Task: estimate the PET-MAD-S 1.6 (machine-learned potential) result for Rb2NaIrCl6 [I4/m].
Answer: Voigt–Reuss–Hill shear modulus 16.11 GPa, VRH-averaged elastic modulus E 40.37 GPa, stiffness matrix element C11 48.21 GPa, stiffness matrix element C12 20.83 GPa, stiffness matrix element C13 13.31 GPa and stiffness matrix element C33 54.27 GPa

Task: estimate the PBEsol result for Na2GeBr4 [Cmmm].
Answer: Voigt–Reuss–Hill shear modulus 8.66 GPa, VRH-averaged elastic modulus E 21.67 GPa, Poisson's ratio (Voigt–Reuss–Hill average) 0.252, aggregate compressional wave velocity VP 2.705 km/s and transverse sound velocity vt of the polycrystalline aggregate 1.558 km/s

Task: estimate the MACE-MPA-0 (machine-learned potential) result for Ti2PtNiSi2 [Pmn21].
Answer: Voigt–Reuss–Hill shear modulus 87.11 GPa, VRH-averaged elastic modulus E 224.2 GPa, Poisson's ratio (Voigt–Reuss–Hill average) 0.287, aggregate compressional wave velocity VP 6.073 km/s, transverse sound velocity vt of the polycrystalline aggregate 3.320 km/s and θD^el 455.1 K

Q: What does PBEsol give for Ba4Y3BiO10 [P1]?
A: The Voigt–Reuss–Hill shear modulus is 18.31 GPa, the VRH-averaged elastic modulus E is 48.20 GPa, the Poisson's ratio (Voigt–Reuss–Hill average) is 0.316, the aggregate compressional wave velocity VP is 3.530 km/s and the transverse sound velocity vt of the polycrystalline aggregate is 1.831 km/s.

Task: estimate the PET-OMAD-S (machine-learned potential) result for CsNaCdSe2 [I-4m2].
Answer: Voigt–Reuss–Hill shear modulus 11.98 GPa, VRH-averaged elastic modulus E 30.16 GPa, stiffness matrix element C11 45.61 GPa, stiffness matrix element C12 12.41 GPa, stiffness matrix element C13 10.99 GPa and stiffness matrix element C33 30.85 GPa

Task: estimate the MACE-MPA-0 (machine-learned potential) result for BaCu4P2 [Cmmm].
Answer: Voigt–Reuss–Hill shear modulus 30.64 GPa, VRH-averaged elastic modulus E 79.34 GPa, Poisson's ratio (Voigt–Reuss–Hill average) 0.295, aggregate compressional wave velocity VP 4.183 km/s, transverse sound velocity vt of the polycrystalline aggregate 2.256 km/s and θD^el 286.8 K

Task: estimate the SevenNet-0 (machine-learned potential) result for Y2Ni2Te [P-6m2].
Answer: Voigt–Reuss–Hill shear modulus 25.48 GPa, VRH-averaged elastic modulus E 67.71 GPa, stiffness matrix element C11 93.07 GPa, stiffness matrix element C12 56.74 GPa, stiffness matrix element C13 44.80 GPa and stiffness matrix element C33 114.8 GPa

Task: estimate the PET-OMat-S (machine-learned potential) result for IrNiSi2 [Pmm2].
Answer: Voigt–Reuss–Hill shear modulus 85.38 GPa, VRH-averaged elastic modulus E 224.4 GPa, Poisson's ratio (Voigt–Reuss–Hill average) 0.314, aggregate compressional wave velocity VP 5.624 km/s, transverse sound velocity vt of the polycrystalline aggregate 2.927 km/s and θD^el 416.9 K

Q: What does SevenNet-0 (machine-learned potential) give for CsBaCO3F [P-6m2]?
A: The Voigt–Reuss–Hill shear modulus is 15.44 GPa, the VRH-averaged elastic modulus E is 40.23 GPa, the stiffness matrix element C11 is 60.46 GPa, the stiffness matrix element C12 is 28.22 GPa, the stiffness matrix element C13 is 16.29 GPa and the stiffness matrix element C33 is 63.43 GPa.

Q: What does MACE-MPA-0 (machine-learned potential) give for CaCuGa6 [P4/mmm]?
A: The Voigt–Reuss–Hill shear modulus is 23.35 GPa, the VRH-averaged elastic modulus E is 61.35 GPa, the stiffness matrix element C11 is 81.41 GPa, the stiffness matrix element C12 is 32.72 GPa, the stiffness matrix element C13 is 42.78 GPa and the stiffness matrix element C33 is 100.0 GPa.

Q: What does MACE-MPA-0 (machine-learned potential) give for Pb5S2SeTe2 [C2/m]?
A: The Voigt–Reuss–Hill shear modulus is 21.05 GPa, the VRH-averaged elastic modulus E is 53.97 GPa, the Poisson's ratio (Voigt–Reuss–Hill average) is 0.282, the aggregate compressional wave velocity VP is 3.007 km/s, the transverse sound velocity vt of the polycrystalline aggregate is 1.657 km/s and the θD^el is 174.9 K.

Q: What does HSE06 give for NbCoPtSi2 [I-4m2]?
A: The Voigt–Reuss–Hill shear modulus is 85.89 GPa, the VRH-averaged elastic modulus E is 228.6 GPa, the stiffness matrix element C11 is 313.6 GPa, the stiffness matrix element C12 is 186.1 GPa, the stiffness matrix element C13 is 155.3 GPa and the stiffness matrix element C33 is 407.4 GPa.

Q: What does PET-MAD-S 1.6 (machine-learned potential) give for KNaSe6At2 [R3]?
A: The Voigt–Reuss–Hill shear modulus is 1.34 GPa, the VRH-averaged elastic modulus E is 3.80 GPa, the stiffness matrix element C11 is 14.72 GPa, the stiffness matrix element C12 is 12.94 GPa, the stiffness matrix element C13 is 4.56 GPa and the stiffness matrix element C33 is 7.34 GPa.

Task: estimate the PET-MAD-S 1.6 (machine-learned potential) result for LaYGeSe [R3m].
Answer: Voigt–Reuss–Hill shear modulus 35.77 GPa, VRH-averaged elastic modulus E 88.93 GPa, stiffness matrix element C11 101.3 GPa, stiffness matrix element C12 28.97 GPa, stiffness matrix element C13 39.79 GPa and stiffness matrix element C33 99.94 GPa

Q: What does MACE-MPA-0 (machine-learned potential) give for Ti3RuAg4 [P4/mmm]?
A: The Voigt–Reuss–Hill shear modulus is 28.10 GPa, the VRH-averaged elastic modulus E is 78.32 GPa, the stiffness matrix element C11 is 146.3 GPa, the stiffness matrix element C12 is 132.0 GPa, the stiffness matrix element C13 is 110.8 GPa and the stiffness matrix element C33 is 125.7 GPa.

Q: What does PET-OMAD-S (machine-learned potential) give for CaAg2Ga3 [P6/mmm]?
A: The Voigt–Reuss–Hill shear modulus is 32.98 GPa, the VRH-averaged elastic modulus E is 85.25 GPa, the stiffness matrix element C11 is 108.3 GPa, the stiffness matrix element C12 is 41.57 GPa, the stiffness matrix element C13 is 44.02 GPa and the stiffness matrix element C33 is 146.7 GPa.

Task: estimate the HSE06 result for Pd2InGa [P4/mmm].
Answer: Voigt–Reuss–Hill shear modulus 39.46 GPa, VRH-averaged elastic modulus E 107.9 GPa, stiffness matrix element C11 173.9 GPa, stiffness matrix element C12 121.3 GPa, stiffness matrix element C13 114.5 GPa and stiffness matrix element C33 172.9 GPa

Task: estimate the rVV10 result for LuHI [R-3m].
Answer: Voigt–Reuss–Hill shear modulus 16.10 GPa, VRH-averaged elastic modulus E 41.87 GPa, stiffness matrix element C11 84.16 GPa, stiffness matrix element C12 36.10 GPa, stiffness matrix element C13 11.58 GPa and stiffness matrix element C33 48.67 GPa

Q: What does MACE-MPA-0 (machine-learned potential) give for lanthanum hafnate [C2/m]?
A: The Voigt–Reuss–Hill shear modulus is 25.70 GPa, the VRH-averaged elastic modulus E is 70.72 GPa, the maximum phonon frequency at Γ (simulation cell) is 706.9 1/cm, the Poisson's ratio (Voigt–Reuss–Hill average) is 0.376, the aggregate compressional wave velocity VP is 4.585 km/s and the transverse sound velocity vt of the polycrystalline aggregate is 2.046 km/s.

Task: estimate the PET-OMAD-S (machine-learned potential) result for TaTi2Ru3 [P4/mmm].
Answer: Voigt–Reuss–Hill shear modulus 89.50 GPa, VRH-averaged elastic modulus E 236.3 GPa, stiffness matrix element C11 338.8 GPa, stiffness matrix element C12 131.9 GPa, stiffness matrix element C13 173.2 GPa and stiffness matrix element C33 342.3 GPa

Task: estimate the SevenNet-0 (machine-learned potential) result for Mg3ZnSe4 [Cmmm].
Answer: Voigt–Reuss–Hill shear modulus 28.25 GPa, VRH-averaged elastic modulus E 74.41 GPa, Poisson's ratio (Voigt–Reuss–Hill average) 0.317, aggregate compressional wave velocity VP 4.804 km/s, transverse sound velocity vt of the polycrystalline aggregate 2.486 km/s and θD^el 302.1 K

Task: estimate the PBEsol result for Rb2YScS4 [P-3m1].
Answer: Voigt–Reuss–Hill shear modulus 29.69 GPa, VRH-averaged elastic modulus E 74.02 GPa, stiffness matrix element C11 88.53 GPa, stiffness matrix element C12 30.49 GPa and stiffness matrix element C13 26.98 GPa

Task: estimate the PET-OMat-S (machine-learned potential) result for Zr3NiAgCuAl3 [P-6].
Answer: Voigt–Reuss–Hill shear modulus 47.74 GPa, VRH-averaged elastic modulus E 125.9 GPa, stiffness matrix element C11 169.2 GPa, stiffness matrix element C12 69.22 GPa, stiffness matrix element C13 105.9 GPa and stiffness matrix element C33 140.6 GPa

Q: What does PET-OMat-S (machine-learned potential) give for CoNiSn4 [R-3m]?
A: The Voigt–Reuss–Hill shear modulus is 31.93 GPa, the VRH-averaged elastic modulus E is 85.01 GPa, the stiffness matrix element C11 is 122.8 GPa, the stiffness matrix element C12 is 60.17 GPa, the stiffness matrix element C13 is 67.51 GPa and the stiffness matrix element C33 is 119.3 GPa.

Q: What does PET-MAD-S 1.6 (machine-learned potential) give for LiCuAl2S4 [I-4]?
A: The Voigt–Reuss–Hill shear modulus is 29.99 GPa, the VRH-averaged elastic modulus E is 77.79 GPa, the stiffness matrix element C11 is 87.68 GPa, the stiffness matrix element C12 is 48.52 GPa, the stiffness matrix element C13 is 53.08 GPa and the stiffness matrix element C33 is 90.26 GPa.

Task: estimate the PET-OMat-S (machine-learned potential) result for Al4PAs3 [Pmm2].
Answer: Voigt–Reuss–Hill shear modulus 41.05 GPa, VRH-averaged elastic modulus E 103.2 GPa, Poisson's ratio (Voigt–Reuss–Hill average) 0.257, estimated Vickers hardness (empirical correlation) 6.199 GPa, aggregate compressional wave velocity VP 6.162 km/s and transverse sound velocity vt of the polycrystalline aggregate 3.524 km/s

Task: estimate the PET-OMat-S (machine-learned potential) result for FeCoSn2Si2 [C2].
Answer: Voigt–Reuss–Hill shear modulus 64.67 GPa, VRH-averaged elastic modulus E 165.2 GPa, maximum phonon frequency at Γ (simulation cell) 298.2 1/cm, Poisson's ratio (Voigt–Reuss–Hill average) 0.278, aggregate compressional wave velocity VP 5.351 km/s and transverse sound velocity vt of the polycrystalline aggregate 2.969 km/s

Q: What does PBEsol give for Fr2NaTlF6 [Fm-3m]?
A: The Voigt–Reuss–Hill shear modulus is 18.41 GPa, the VRH-averaged elastic modulus E is 47.25 GPa, the stiffness matrix element C11 is 59.54 GPa, the stiffness matrix element C12 is 24.70 GPa and the stiffness matrix element C44 is 19.11 GPa.

Q: What does MEAM (force field) give for V5Ni [P2/m]?
A: The Voigt–Reuss–Hill shear modulus is 71.88 GPa, the VRH-averaged elastic modulus E is 189.9 GPa, the Poisson's ratio (Voigt–Reuss–Hill average) is 0.321, the aggregate compressional wave velocity VP is 6.440 km/s, the transverse sound velocity vt of the polycrystalline aggregate is 3.306 km/s and the θD^el is 466.6 K.

Q: What does EAM (force field) give for Mo3Al [Cmcm]?
A: The Voigt–Reuss–Hill shear modulus is 77.57 GPa, the VRH-averaged elastic modulus E is 202.4 GPa, the Poisson's ratio (Voigt–Reuss–Hill average) is 0.304, the aggregate compressional wave velocity VP is 5.841 km/s, the transverse sound velocity vt of the polycrystalline aggregate is 3.097 km/s and the θD^el is 407.6 K.

Q: What does PET-OMat-S (machine-learned potential) give for ZnSn2 [Fm-3m]?
A: The Voigt–Reuss–Hill shear modulus is 10.45 GPa, the VRH-averaged elastic modulus E is 29.29 GPa, the stiffness matrix element C11 is 85.59 GPa, the stiffness matrix element C12 is 32.02 GPa, the stiffness matrix element C44 is 4.88 GPa and the Poisson's ratio (Voigt–Reuss–Hill average) is 0.402.

Q: What does PBEsol give for Ra2AsI [R-3m]?
A: The Voigt–Reuss–Hill shear modulus is 12.82 GPa, the VRH-averaged elastic modulus E is 32.81 GPa, the stiffness matrix element C11 is 44.47 GPa, the stiffness matrix element C12 is 14.58 GPa and the stiffness matrix element C13 is 17.95 GPa.